Calculated properties

Calculations on Sr3Bi4 (space group Cmcm) with r2SCAN+rVV10 yield a reflectance (450 nm) of 48 %, a reflectance (550 nm) of 51 %, a reflectance (633 nm) of 51 % and a reflectance (650 nm) of 50 %.

Calculations on Na2UO3(IO3)4 (space group C2) with r2SCAN yield a formation energy of -1.01 eV per atom.